{"compound": "Dy₂AsSe (102)", "space_group": "Pmmn", "method": "r2SCAN+rVV10", "electron work function [eV]": 2.89}
{"compound": "GaZn₂AgO₄ (120)", "space_group": "Pmn2₁", "method": "DFT-r2SCAN", "specific surface energy [J/m²]": 0.91}